crystal, space group, system, theory, remark, result
Ga4 Ge1 Sb2 Te1, I-42m, H interstitial defect, r2SCAN+rVV10 with HSE06 band edges, -, transition level (+/-) above E_v 0.40 eV; transition level (+/-) below E_c 0.51 eV
alpha-quartz SiO2, -, pair made of a substitutional Sn impurity at the Si site and a substitutional C impurity at the Si site, HSE06, the host may rearrange around C_Si–Sn_Si(-1); the host may rearrange around C_Si–Sn_Si(-2), double acceptor level (-/2-) above E_v 5.89 eV; double acceptor level (-/2-) below E_c 1.90 eV
Mg6 O8 Sn1, Fm-3m, substitutional Al impurity at the Sn site, HSE06, "further charges may be stable; The perfect crystal gains by a distortion that a defect or a carrier set off in another calculation, so it is probably unstable at 0 K, and these numbers are for the undistorted form", acceptor level (0/-) above E_v 0.82 eV; acceptor level (0/-) below E_c 4.75 eV
β-SnS, Cmcm, H interstitial defect, HSE06, "By its imaginary polar vibration the perfect crystal would distort at 0 K, and these numbers are for the undistorted form", donor level (+/0) above E_v 0.57 eV; donor level (+/0) below E_c 0.00 eV
polar orthorhombic HfO2, Pca2_1, pair made of a substitutional Ti impurity at the Hf site and a substitutional Sc impurity at the Hf site, HSE06, the host may rearrange around Sc_Hf–Ti_Hf(+1); the host may rearrange around Sc_Hf–Ti_Hf(+2), double donor level (2+/+) above E_v 0.39 eV; double donor level (2+/+) below E_c 5.70 eV
bixbyite Sc2O3, -, pair made of a substitutional Si impurity at the Sc site and a substitutional Si impurity at the Sc site, HSE06, -, triple donor level (3+/2+) above E_v 0.62 eV; triple donor level (3+/2+) below E_c 5.07 eV; transition level (2+/0) above E_v 4.90 eV; transition level (2+/0) below E_c 0.79 eV; transition level (0/2-) above E_v 5.10 eV; transition level (0/2-) below E_c 0.60 eV
Cd3 S2 Se1, Fdd2, H interstitial defect, DD-RSH-CAM, further charges may be stable, transition level (+/-) above E_v 2.33 eV; transition level (+/-) below E_c 0.10 eV
β-Ga2O3, C2/m, pair made of a substitutional Zn impurity at the Ga site and a substitutional Li impurity at the Ga site, HSE06, -, acceptor level (0/-) above E_v 1.62 eV; acceptor level (0/-) below E_c 2.56 eV; double acceptor level (-/2-) above E_v 1.84 eV; double acceptor level (-/2-) below E_c 2.35 eV; triple acceptor level (2-/3-) above E_v 2.29 eV; triple acceptor level (2-/3-) below E_c 1.89 eV